Computed values

According to LAK on r²SCAN geometries, an O atom (neighbours Ga at 1.82 Å (which has 3 O), Zn at 1.89 Å (4 O), In at 2.18 Å (6 O); 3.0 Å from the defect) at an O vacancy holding one H (charge 0; as H on metal; the missing O was bonded to 1 In, 1 Ga and 2 Zn; nearest metals Ga at 1.8 Å, Zn at 2.1 Å, In at 2.4 Å, Zn at 2.5 Å and Ga at 3.5 Å) in melt-quenched amorphous InGaZnO4 (quench rate 3 K/ps) (remark: a learned potential made the glass; it may ionize in a larger cell; this form is never the stable one in HSE06) has a l = 0 component of the spin population in the atom's PAW augmentation sphere of 0.005 electrons and a p-electron spin moment of the atom within its PAW sphere of 0.063 electrons.